First-principles data

BN (boron nitride) (space group #216), O substituting for N by DFT (r2SCAN) (remark: this charge state isn't settled) → minimum O–B interatomic distance in charge state 0 1.55 Å, off-center displacement of O (charge state 0) 0.19 Å